DFT results

Calculations on a neutral In vacancy (next to 1 As and 3 Sb) in In4BAs2Sb3 [Cm] (30-atom cell) with r2SCAN yield a density of states within about 0.4 eV of the Fermi level of 0.214 states/eV per atom. With r2SCAN, we obtain for RuNiAl3 [No. 107] a density of states within about 0.4 eV of the Fermi level of 0.267 states/eV per atom.